First-principles data

* NiAl2 (space group Fm-3m): LDA atomic volume 14.5 Å³ per atom
* B2 PdAl: CHGNet 0.3.0 (machine-learned potential) atomic volume 14.6 Å³ per atom